Calculations on the bcc Mo Σ7(321)[-111] symmetric tilt GB with Ag solute (1.08 solute atoms per nm²) with RPBE (remark: the same calculation in r2SCAN missed its lab check) yield a min. E_seg, E(most stable segregation site) − E(most stable site in bulk Mo) of -0.84 eV. With r2SCAN+rVV10, we obtain for C diffusion along the coincidence interface of Mo(110) with two sheets of graphene (matched at 16:22 surface cells, rotated by 6.2°, graphene strained by -0.1% and -2.6%) (remark: the same calculation in r2SCAN missed its lab check; an idealized interface; some host atoms leave their sites in the lowest form) a segregation energy relative to the most stable site in bulk Mo (negative = favourable) of -1.83 eV.